Computed values

We ran r2SCAN meta-GGA on AuSi29N40 [P1] and found that its elastic shear modulus is 115 GPa and its tensile modulus is 298 GPa.
When Cs2AgF4 [Cmce] is calculated with r2SCAN meta-GGA, the elastic shear modulus is 12 GPa and the tensile modulus is 31 GPa.
We ran r2SCAN+rVV10 on CuPt₂Se₄ (copper platinum selenide) [P2/m] and found that its elastic shear modulus is 34 GPa and its tensile modulus is 90 GPa.
When TiMoAs₂ (titanium molybdenum arsenide) [Pmc2₁] is calculated with r2SCAN meta-GGA, the elastic shear modulus is 86 GPa and the tensile modulus is 215 GPa.
When Na24Er7LuBr48 [P-1] is calculated with r2SCAN+rVV10, the elastic shear modulus is 11 GPa and the tensile modulus is 27 GPa.
We ran r2SCAN meta-GGA on K₄SnO₄ (potassium tin oxide) [P1̄] and found that its elastic shear modulus is 16 GPa and its tensile modulus is 41 GPa.
We ran r2SCAN meta-GGA on FeCuSn intermetallic [P4/nmm] and found that its elastic shear modulus is 45 GPa and its tensile modulus is 120 GPa.
When EuGe2-type CaSi₂ is calculated with r2SCAN meta-GGA, the elastic shear modulus is 39 GPa and the tensile modulus is 98 GPa.
When Fe₅GaGe₂ (iron gallium germanide) [I4/mmm] is calculated with r2SCAN meta-GGA, the elastic shear modulus is 59 GPa and the tensile modulus is 155 GPa.
When Y₄Mg₃In intermetallic [Im3̄m] is calculated with r2SCAN meta-GGA, the elastic shear modulus is 30 GPa and the tensile modulus is 75 GPa.
We ran r2SCAN+rVV10 on La₂Pd₂In intermetallic [P4/mbm] and found that its elastic shear modulus is 29 GPa and its tensile modulus is 76 GPa.
We ran r2SCAN+U on Mg₃Ni₃MnO₈ (magnesium nickel manganese oxide) [R3̄m] and found that its elastic shear modulus is 104 GPa and its tensile modulus is 259 GPa.
We ran r2SCAN+rVV10 on Tl₄SrCl₆ (thallium strontium chloride) [R3̄c] and found that its elastic shear modulus is 8 GPa and its tensile modulus is 22 GPa.
We ran GGA-PBEsol on Ni₆InTe₂ (nickel indium telluride) [I4mm] and found that its elastic shear modulus is 52 GPa and its tensile modulus is 137 GPa.
When La₂ZnTiO₆ (lanthanum zinc titanium oxide) [P2₁/c] is calculated with r2SCAN meta-GGA, the elastic shear modulus is 73 GPa and the tensile modulus is 190 GPa.
We ran r2SCAN+U on MoO2 [Pnma] and found that its elastic shear modulus is 79 GPa and its tensile modulus is 206 GPa.
We ran r2SCAN meta-GGA on HfPt₂ intermetallic [Cmcm] and found that its elastic shear modulus is 61 GPa and its tensile modulus is 168 GPa.
We ran r2SCAN meta-GGA on Fe₂Pd₅ intermetallic [C2/c] and found that its elastic shear modulus is 51 GPa and its tensile modulus is 138 GPa.
When GaAlCl4 [Pnna] is calculated with r2SCAN+rVV10, the elastic shear modulus is 7 GPa and the tensile modulus is 19 GPa.
When Sr₃CaRu₂O₉ (strontium calcium ruthenium oxide) [P2₁/c] is calculated with r2SCAN meta-GGA, the elastic shear modulus is 67 GPa and the tensile modulus is 173 GPa.
We ran r2SCAN meta-GGA on ScGaO3 [C2/m] and found that its elastic shear modulus is 71 GPa and its tensile modulus is 185 GPa.
When Y₂AsS [R3̄m] is calculated with r2SCAN+rVV10, the elastic shear modulus is 60 GPa and the tensile modulus is 148 GPa.
We ran r2SCAN meta-GGA on Pd₅Al₂Si (palladium aluminum silicide) [Pbam] and found that its elastic shear modulus is 51 GPa and its tensile modulus is 139 GPa.
We ran r2SCAN meta-GGA on CsCl-type VRu and found that its elastic shear modulus is 101 GPa and its tensile modulus is 266 GPa.
When V5Ge [Cmmm] is calculated with r2SCAN meta-GGA, the elastic shear modulus is 75 GPa and the tensile modulus is 199 GPa.
When Y₆AgS₄ (yttrium silver sulfide) [C2/m] is calculated with r2SCAN meta-GGA, the elastic shear modulus is 39 GPa and the tensile modulus is 101 GPa.
We ran r2SCAN+rVV10 on 3R-LaCuO₂ and found that its elastic shear modulus is 26 GPa and its tensile modulus is 72 GPa.
We ran r2SCAN meta-GGA on Ba₈Pt₅ intermetallic [Amm2] and found that its elastic shear modulus is 13 GPa and its tensile modulus is 34 GPa.
We ran r2SCAN meta-GGA on Hf₃ZrN₄ (hafnium zirconium nitride) [Pm3̄m] and found that its elastic shear modulus is 165 GPa and its tensile modulus is 413 GPa.
In the lab, SnSe (Pnma) shows a shear modulus of 16 GPa (α) and a Young's modulus of 39 GPa (α). When α-SnSe [Pnma] is calculated with r2SCAN+rVV10, the elastic shear modulus is 19 GPa and the tensile modulus is 48 GPa.
We ran r2SCAN meta-GGA on YZrGe (yttrium zirconium germanide) [I4/mmm] and found that its elastic shear modulus is 44 GPa and its tensile modulus is 111 GPa.
When Zr₈Ge₇MoO₃₂ [I4̄] is calculated with r2SCAN meta-GGA, the elastic shear modulus is 70 GPa and the tensile modulus is 191 GPa.